According to AM05, Bi2Te3 (R-3m) has a calculated band gap of 0.23 eV. Experimentally, Bi2Te3 (R-3m) has a band gap of 0.14 eV (rhombohedral).
At the HSE03 level, the (112̄0) face of rhombohedral SnGe₄SeTe₄ (R3m) (d_slab = 8.4 Å) shows a calculated band gap of 1.00 eV.
At the r2SCAN+rVV10 level, tetragonal GaRu₃ (I4/mmm) (remark: doubtful: it includes the strain energy of another functional's geometry) shows a formation energy of 0.00 eV/atom.
At the PW91 level, Al on the Ge site (Al_{Ge}) in orthorhombic MgGeP₂ (Pna2₁) (1 of 8 replaced) (remark: doubtful: it includes the strain energy of another functional's geometry) shows a substitution energy of -0.24 eV.
According to DFT-LDA, the (010) face of orthorhombic Zn₂Mg₃O₅ (Immm) (d_slab = 4.2 Å) has an ionization energy of 5.28 eV.
According to HSE06@PBE, the (110) face of zinc-blende GaN (F4̄3m) (d_slab = 4.8 Å) has a calculated smallest direct gap of 2.813 eV. When bulk GaN (zincblende, F-43m) is measured, the band gap is 3.3 eV (0 K).
According to DFT (PBE), a neutral Ge self-interstitial (Geᵢ) in ilmenite-type ZnGeO₃ (40-site supercell, all Δμ = 0 relative to the elemental phases) has a formation energy of 5.54 eV.
According to r2SCAN meta-GGA, the (100) surface of Ti3CN2 (C2/m) (9.0 Å film) has a work function of 3.57 eV.
At the DFT (PBEsol) level, the (112̄0) face of rhombohedral In₂PAs (R3̄m) (d_slab = 5.9 Å) shows a surface energy of 0.81 J/m2.
At the DFT (PBE) level, monoclinic Zr₂BiNaO₆ (C2/m) shows a density of 4.917 g/cm³, a mean distance to the nearest neighbour of 2.072 Å, a lattice constant a of 11.31 Å, a lattice constant b of 5.794 Å, a lattice constant c of 5.722 Å and a β of the conventional cell of 113.1 °.
At the PET-OMat-S (machine-learned potential) level, a neutral I antisite on the Sn site (I_{Sn}) in tetragonal SnCs₂BrI₅ (I4mm) (36-site supercell, all Δμ = 0 relative to the elemental phases) shows a formation energy of 3.02 eV.
At the PET-OMat-S (machine-learned potential) level, Ga substituting for Si in SiO2 (R32) (1 in 9) shows a substitution energy of 5.25 eV.
According to DFT (PBEsol), Y substituting for Hf in HfZr4 (P-6m2) (25% Y) has a density of states within about 0.4 eV of the Fermi level of 1.113 states/eV per atom.
At the DFT (PBEsol) level, a nanosheet of α-TiNBr (Pmmn) (2-layer) shows an electron affinity of 5.82 eV.
According to DFT (PBEsol), rhombohedral Cd₆Se₅Te (R3) has a lattice constant a of 7.539 Å and a lattice constant c of 21.34 Å.
According to DFT-LDA, a (110) thin film of MgSiN₂ (around 10 Å in thickness, indices relative to the ordered structure's axes, outermost Mg exchanged for Hg) has an electron affinity of 3.26 eV.
According to PBE0, trigonal AlInPAs (P3m1) has a calculated widest gap near the Fermi level of 2.296 eV and a calculated gap between filled and empty levels of 2.296 eV.
According to PBE+D3(BJ), a neutral Se vacancy (V_{Se}) (site 2 of 4) in trigonal Hf₃SSe₄Te (P3m1) (supercell size: 36 atoms) has a density of states within about 0.4 eV of the Fermi level of 0.290 states/eV per atom.
At the DFT (PBEsol) level, monoclinic GaScO₃ (C2/m) (remark: doubtful) shows a hole mass (harmonic mean over directions) of 1.356 m_e.
At the PBE+D3(BJ) level, P on the S site (P_{S}) (next to 3 Ta) in trigonal WTaS₂Se₂ (P3m1) (1 of 8 replaced) (remark: doubtful: the average over energy may be far from the value at the Fermi level itself, and can even change the other way) shows a density of states within about 0.4 eV of the Fermi level of 0.363 states/eV per atom.
At the HSEsol level, the (112̄0) face of rhombohedral ZnMgO₂ (R3m) (d_slab = 4.9 Å) shows an ionization energy of 6.67 eV.
At the LAK level, In on the Si site (In_{Si}) (site 4 of 4) in monoclinic PdPtIr₂Si₄ (Pm) (25% In substitution) shows a density of states within about 0.4 eV of the Fermi level of 0.232 states/eV per atom.
At the GW (G0W0@PBE) level, rhombohedral KO₃Br (R3m) shows a calculated band gap of 6.32 eV.
At the DFT (PBE) level, a neutral C vacancy (Vac_{C}) in rhombohedral VTiCN (R3m) (supercell size: 28 atoms) shows a density of states within about 0.4 eV of the Fermi level of 0.486 states/eV per atom.